First-principles data

According to rMS-RPBEl, PdPt₂PTe (P2₁/m, no. 11) has a heat of formation of -0.30 eV per atom.

At the BEEF-vdW level, UNiBi₂ (P4/nmm, no. 129) (remark: not the ground state) shows a theoretical band gap Eg of 0.00 eV.

According to WC, LaMnIn5 (P4/mmm) (-1% biaxial strain in the (100) plane) has a theoretical band gap Eg of 0.00 eV.

According to PBEsol, Ag₂CdSiSeTe₃ (P1, no. 1) (ordered P1 structure with 42% unlike-atom pairs) has a V/N of 29.1 Å^3/atom.

At the LDA level, Pb₅SnSe₃S₃ (P4/mmm, no. 123) shows a bulk modulus K of 62 GPa.

At the GFN1-xTB (tight binding) level, ordered InP₀.₂As₀.₈ (Imm2, no. 44) (under biaxial strain of +2.25% in the (100) plane, other dimensions fixed) shows a strain energy Es of 10.30 meV/atom and an average of the two in-plane principal stresses (tension taken as positive) of 2.513 GPa.

According to PET-MAD-S 1.6 (machine-learned potential), KRb5Cu2Br4 (C2/m) has a V/N of 41.2 Å^3/atom.

At the HSE06 level, HfWV₂C₄ (C2/m, no. 12) shows a heat of formation of -0.45 eV per atom.

According to v2-sregTM, RbK3Ga4H4 (Pm) has a theoretical band gap Eg of 0.00 eV.

According to LDA, Ir3Sn4 (R-3m) (remark: doubtful: it includes the strain energy of another functional's geometry) has a heat of formation of -0.14 eV per atom.

At the optPBE-vdW level, Ta5VRhNi (P1) (P1 order with 58% unlike pairs) shows a N(E) within ~0.4 eV of EF of 0.959 states/eV per atom.

According to WC, Zn3Lu4Ga (P4/mmm) has a N(E) within ~0.2 eV of EF of 0.676 states/eV per atom.